Formula, Symmetry, Case, Theory, Energy relative to the unstrained structure [meV atom⁻¹], Axial stress under uniaxial loading (tensile positive) [GPa]
B5P3As2, R3m, -1.5% uniaxial strain along [0001], GGA-PBEsol, 3.404, -5.832